compound	symmetry	case	theory	remark	ΔEf [eV per atom]	expt.
YAl2N3	#164	-	PBEsol	-	-1.33	-
Rb2NaAuO	#123	-	PBEsol	-	-0.68	-
Al3PSb2	Imm2	-	r2SCAN	-	-0.38	-
VMoN2	#187	-	revTPSS	doubtful: it includes the strain energy of another functional's geometry	-0.81	-
MoTe2	-	sheet	r2SCAN	doubtful: it includes the strain energy of another functional's geometry	-0.31	-
PdPtGeSi	#6	1 + 1 superlattice	LDA	doubtful: it includes the strain energy of another functional's geometry	-0.61	-
ordered In0.5Ga0.5P0.5Sb0.25As0.25	#156	2 + 2 superlattice	PET-MAD-S 1.6 (machine-learned potential)	-	-0.30	-
YIrAl	#74	-	r²SCAN+rVV10	doubtful: it includes the strain energy of another functional's geometry	-0.95	-
cubic BaZrO3	#221	-	PBEsol	doubtful: it includes the strain energy of another functional's geometry	-3.39	formation enthalpy -1779.5 kJ/mol, or -3.6886 eV/atom (298 K)
TaNbCN	Pmm2	1 + 1 superlattice	r2SCAN	-	-0.86	-
NiPtFe2	P4/mmm	4 + 4 superlattice	PBE	-	-0.12	-
GeSb2Se4	-	sheet	rev-vdW-DF2	-	-0.20	-